DFT results

r2SCAN+SOC predicts that a neutral Sn vacancy (site 1 of 2) in GeSi3C3Sn in P3m1 (48-atom cell, from the pure elements) (remark: doubtful: it includes the strain energy of another functional's geometry) has a defect formation enthalpy ΔH$_f$ of 3.81 eV.
PBEsol gives the Ga$_2$PSb(010) surface in C2/m (film 3.7 angstroms in thickness) a vacuum work function of 4.85 eV.
r2SCAN+rVV10 gives the (100) surface of La2Ni2Sn in P4/mbm (11.2 Å film) a DOS near E$_F$ (about ±0.2 eV) of 0.596 states/eV per atom.
r2SCAN gives the Gd$_2$Si$_2$O$_7$(010) surface in P2$_1$/c (film 5.5 angstroms in thickness) a specific surface energy of 1.17 J m⁻².
HSE06 predicts that La$_2$PdPtPAsO$_2$ in Pmm2 has a DOS near E$_F$ (about ±0.4 eV) of 0.271 states/eV per atom.
HSE06 gives a neutral native lead interstitial in Pt$_5$PbSi in P4/mmm (simulation box of 28 atoms) a DOS near E$_F$ (about ±0.4 eV) of 0.264 states/eV per atom.
PBEsol predicts that the CaY$_2$Cu(110) surface in P4/mmm (film 7.4 angstroms in thickness) has a DOS near E$_F$ (about ±0.2 eV) of 1.154 states/eV per atom.
PBEsol gives the (100) surface of NpRu2Si2 in I4/mmm (4.1 Å film) a magnetic moment of 0.69 Bohr magnetons per atom.
HISS gives the (10-10) surface of TaCrN in P31m (8.7 Å film) a magnetic moment of 0.87 Bohr magnetons per atom.
PBEsol gives a neutral missing hafnium atom in HfPtNi$_4$ in F$\bar{4}$3m (simulation box of 24 atoms) (remark: doubtful) a DOS near E$_F$ (about ±0.4 eV) of 1.464 states/eV per atom.
LDA predicts that the VW$_2$GeSi$_5$(100) surface in Fmm2 (film 9.0 angstroms in thickness) (remark: doubtful: it includes the strain energy of another functional's geometry) has a specific surface energy of 2.47 J m⁻².
MS-PBEl gives a neutral Ga-on-Se antisite in In4GaTe3Se2 in C2/m (30-atom cell) a DOS near E$_F$ (about ±0.4 eV) of 0.351 states/eV per atom.
r2SCAN gives a neutral Sb-on-As antisite (site 1 of 4) in In4Al3As4Sb3 in Imm2 (28-atom cell) an average outward displacement of the defect's nearest neighbors of 0.132 Å and a maximum displacement of a host atom from its unrelaxed position of 0.153 Å.
PBEsol gives neutral scandium on the silver site in ScAgTe$_2$ in R3m (simulation box of 28 atoms) a calculated max. energy gap near E$_F$ of 0.397 eV and a calculated E$_{gap}$ (HOMO-LUMO) of 0.000 eV.
PBEsol predicts that a neutral missing gadolinium atom in GdBiO$_3$ in Cm (simulation box of 30 atoms) has an average outward displacement of the defect's nearest neighbors of 0.431 Å and a maximum displacement of a host atom from its unrelaxed position of 1.549 Å.
PET-OMAD-S (machine-learned potential) gives Ta2NbW3Al2 in C2 a volume per atom of 16.1 Å³/atom.